DFT results

B1 magnesium selenide, substitutional tin on the magnesium site, site fraction 1/27 by HSE => cell length a 5.492 angstrom, average distance from the dopant site to its 6 nearest neighbors 2.872 angstrom, change in cell volume per atom 1.437 %
W4Mn [I4/m], (100) surface, 3.4 Å film by r2SCAN+rVV10 => magnetization M 0.6 Bohr magnetons per atom
ordered Cd0.5Hg0.5S0.5Se0.5 [P3m1, trigonal], (11-20) slab, thickness t = 4.2 Å by HSE => ionization potential 6.2 eV
Li3CeBi2 [P-3m1], (10-10) surface, 12.1 Å film by HSE => CBM depth below vacuum 3.7 eV
Y2PtN2 [I4/mmm, tetragonal], neutral antisite platinum on the yttrium sublattice, 25-atom supercell, elemental reference states by r²SCAN => E_form 6.8 eV
LiSeAsS [Cm, monoclinic] by GGA-PBEsol => calculated widest gap in the density of states around EF 0.401 eV, calculated E_gap (HOMO-LUMO) 0.401 eV
MgScAu2 [P6_3/mmc, hexagonal], neutral antisite magnesium on the scandium sublattice, 32-atom supercell, elemental reference states by HSE (remark: doubtful: it includes the strain energy of another functional's geometry) => E_form 0.9 eV
MgIrP [Pnma, orthorhombic], (100) slab, thickness t = 12.7 Å by r²SCAN (remark: doubtful) => electronic DOS in a window of about ±0.2 eV centered on the Fermi energy 0.375 states/eV per atom
β1-Cu3Al [Fm-3m] by r2SCAN+SOC => electronic DOS in a window of about ±0.4 eV centered on the Fermi energy 0.264 states/eV per atom
Rb2CaCl2I2 [I4/mmm, tetragonal], (100) slab, thickness t = 10.6 Å by HSE => calculated Eg (direct) 4.761 eV
Sn2GeSeTe2 [P3m1, trigonal], neutral selenium vacancy (next to 3 Ge and 3 Sn), 48-atom supercell, elemental reference states by r²SCAN => E_form 2.6 eV
Mo2GaC, (10-10) thin film, approx. thickness 8 Å, In instead of the outermost Ga by GGA-PBEsol => nearest-neighbor distance averaged over all atoms 2.246 angstrom, thickness between the outermost atoms 7.661 angstrom, nearest-neighbour separation between a substitutional atom and the host film 2.967 angstrom
BiAsS3 [Pnma, orthorhombic], (001) slab, thickness t = 19.5 Å by r²SCAN => calculated bandgap 1.1 eV
GeSiCSn [Pm, monoclinic], neutral tin vacancy (site 2 of 2), cell size N_atoms = 32 by v2-sregTM => electronic DOS in a window of about ±0.4 eV centered on the Fermi energy 0.228 states/eV per atom
TiPd, (100) film, about 11 Å thick, with Au for the outermost Pd by GGA-PBEsol => E_vac − EF 4.7 eV
Sr4BiTe2Br [I4/mmm, tetragonal], substitutional selenium on the bromine site, site fraction 1/4 by GGA-PBEsol (remark: doubtful) => M_tot per cell 0.189 μB, largest local magnetic moment (spin contribution) 0.055 μB
Nb3B4 [C2/m, monoclinic], substitutional selenium on the boron site (9-fold site), site fraction 1/20 by r²SCAN => cell length a 4.614 angstrom, unit-cell edge length b 14.18 angstrom, c-axis lattice parameter 3.191 angstrom, average distance from the dopant site to its 2 nearest neighbors 2.167 angstrom, change in cell volume per atom 2.999 %
SnSi2Ge3 [C222_1, orthorhombic] by PET-OMat-S (machine-learned potential) => Debye characteristic temperature from elastic data 346.7 K
Zr3C [R-3m, rhombohedral], (11-20) slab, thickness t = 6.5 Å by LDA (remark: doubtful: it includes the strain energy of another functional's geometry) => surface energy 2.2 J/m^2
TaW3 [P4/mmm, tetragonal] by r2SCAN+D3(BJ)+SOC => electronic DOS in a window of about ±0.4 eV centered on the Fermi energy 0.364 states/eV per atom
Ta2NbWC3 [R3m] by r²SCAN => electronic DOS in a window of about ±0.2 eV centered on the Fermi energy 0.340 states/eV per atom
Sr3AlO [Pm-3m, cubic] by HSE => mean atomic volume 28 A^3/atom
CsLaTe2 [R-3m], neutral Te vacancy, 28-atom cell, from the pure elements by GGA-PBEsol => E_form 3.8 eV
CeH2P2O6 [P-3m1, trigonal], nanosheet, 2-layer stack by HISS => CBM depth below vacuum 4.4 eV